amorphous In-Ga-Zn-O (In:Ga:Zn = 1:4:1), Ga atom (neighbours O at 1.81, 1.86 and 1.87 Å; H at 1.63 Å; nearest metal Ga at 2.95 Å; 1.63 Å from the defect) at an O vacancy holding one H (charge +1; as H on metal; the missing O was bonded to 3 Ga and 1 Zn; nearest metals Ga at 1.8 Å, Ga at 2.0 Å, Ga at 2.4 Å, Zn at 2.6 Å and Ga at 3.6 Å) by HSE06 on r2SCAN geometries (remark: such values missed their lab check; a learned potential made the glass) → quadrupole coupling C_Q of ⁷¹Ga -19.1 MHz, field-gradient asymmetry η 0.62
amorphous In-Ga-Zn oxide (In:Ga:Zn = 1:3:6), Ga atom (bonded to 4 O; 3.57 Å from the defect) at an O vacancy holding one H (charge +1; as H on metal; the missing O was bonded to 1 Ga and 3 Zn; nearest metals Zn at 1.8 Å, Zn at 1.8 Å, Zn at 2.7 Å, Zn at 2.9 Å and Ga at 2.9 Å) by HSE06 on r2SCAN geometries (remark: such values missed their lab check; a learned potential made the glass; includes a lasting rearrangement of the glass; the sign means little, as η is near 1) → quadrupole coupling C_Q of ⁷¹Ga 20.9 MHz
amorphous Ga-Zn-O with Ga:Zn = 2:1, Ga atom (bonded to 4 O; 3.14 Å from the defect) at interstitial H (charge +1; as a hydroxyl; nearest metals Ga at 2.4 Å, Zn at 2.4 Å, Ga at 2.6 Å, Ga at 3.1 Å and Ga at 3.3 Å) by r2SCAN (remark: such values missed their lab check; a learned potential made the glass; the sign means little, as η is near 1) → quadrupole coupling C_Q of ⁷¹Ga -13.5 MHz, field-gradient asymmetry η 0.93
amorphous In-Ga oxide (In:Ga = 2:1), Ga atom (bonded to 4 O; 3.49 Å from the defect) at an O vacancy (charge 0; the missing O was bonded to 4 In; nearest metals In at 1.8 Å, In at 1.9 Å, In at 2.4 Å, In at 2.5 Å and Ga at 3.5 Å) by HSE06 on r2SCAN geometries (remark: such values missed their lab check; a learned potential made the glass) → quadrupole coupling C_Q of ⁷¹Ga 24.1 MHz
amorphous In-Ga-O with In:Ga = 1:5, Ga atom (bonded to 4 O; to 5 O without the defect; 2.40 Å from the defect) at an O vacancy (charge 0; the missing O was bonded to 4 Ga; nearest metals Ga at 1.9 Å, Ga at 1.9 Å, Ga at 2.4 Å, Ga at 2.8 Å and Ga at 3.1 Å) by HSE06 on r2SCAN geometries (remark: such values missed their lab check; a learned potential made the glass; includes a lasting rearrangement of the glass) → quadrupole coupling C_Q of ⁷¹Ga -15.7 MHz
amorphous Ga2O3, Ga atom (with a share of the trapped electrons; neighbours O at 1.89, 1.91 and 2.00 Å; nearest metal Ga at 2.54 Å; 1.4 Å from the defect) at an O vacancy (charge 0; the missing O was bonded to 3 Ga; nearest metals Ga at 1.4 Å, Ga at 1.7 Å, Ga at 2.3 Å, Ga at 3.0 Å and Ga at 3.6 Å) by r2SCAN (remark: such values missed their lab check; a learned potential made the glass) → quadrupole coupling C_Q of ⁷¹Ga -23.7 MHz, field-gradient asymmetry η 0.82
amorphous In-Ga-O with In:Ga = 1:2, Ga atom (bonded to 5 O; 3.96 Å from the defect) at an O vacancy holding two H (charge 0; as two H on metals; the missing O was bonded to 3 Ga; nearest metals Ga at 1.9 Å, Ga at 2.3 Å, Ga at 2.7 Å, Ga at 3.0 Å and Ga at 3.3 Å) by r2SCAN (remark: such values missed their lab check; a learned potential made the glass; includes a lasting rearrangement of the glass) → quadrupole coupling C_Q of ⁷¹Ga -25.5 MHz, field-gradient asymmetry η 0.40
amorphous Ga-Zn oxide (Ga:Zn = 5:1), Ga atom (bonded to 5 O; 3.13 Å from the defect) at an O vacancy holding one H (charge +1; as H on metal; the missing O was bonded to 3 Ga; nearest metals Ga at 1.9 Å, Ga at 2.0 Å, Ga at 2.3 Å, Ga at 3.4 Å and Ga at 3.4 Å) by LAK on r2SCAN geometries (remark: such values missed their lab check; a learned potential made the glass; the sign means little, as η is near 1) → quadrupole coupling C_Q of ⁷¹Ga 6.0 MHz
amorphous Ga-Zn-O with Ga:Zn = 1:1, Ga atom (bonded to 4 O; 3.82 Å from the defect) at an O vacancy holding one H (charge -1; as H on metal; the missing O was bonded to 1 Ga and 2 Zn; nearest metals Zn at 1.5 Å, Zn at 2.1 Å, Ga at 2.7 Å, Ga at 2.9 Å and Ga at 3.4 Å) by r2SCAN (remark: such values missed their lab check; a learned potential made the glass; metals trap two of the electrons) → quadrupole coupling C_Q of ⁷¹Ga 14.4 MHz, field-gradient asymmetry η 0.41
amorphous In-Ga-O with In:Ga = 1:1, Ga atom (bonded to 4 O at 1.83 to 1.87 Å), quenched sample no. 5, free of defects by HSE06 on r2SCAN geometries (remark: such values missed their lab check; a learned potential made the glass; the sign means little, as η is near 1) → quadrupole coupling C_Q of ⁷¹Ga -9.6 MHz
amorphous In-Ga-Zn-O (In:Ga:Zn = 1:2:1), Ga atom (bonded to 5 O; 3.97 Å from the defect) at an O vacancy holding two H (charge 0; as two H on metals; the missing O was bonded to 2 Ga and 1 Zn; nearest metals Zn at 1.7 Å, Ga at 1.9 Å, Ga at 2.1 Å, Ga at 3.1 Å and Zn at 3.3 Å) by HSE06 on r2SCAN geometries (remark: such values missed their lab check; a learned potential made the glass; the sign means little, as η is near 1) → quadrupole coupling C_Q of ⁷¹Ga -16.2 MHz
amorphous Ga-Zn-O with Ga:Zn = 1:5, Ga atom (bonded to 4 O; 3.30 Å from the defect) at interstitial H (charge -1; as a hydroxyl; nearest metals Zn at 2.4 Å, Zn at 2.5 Å, Zn at 2.5 Å, Zn at 2.8 Å and Zn at 3.1 Å) by HSE06 on r2SCAN geometries (remark: such values missed their lab check; a learned potential made the glass; it may ionize in a larger cell; metals trap two of the electrons, and in HSE06 such forms are almost never as stable as charge +1) → quadrupole coupling C_Q of ⁷¹Ga -13.5 MHz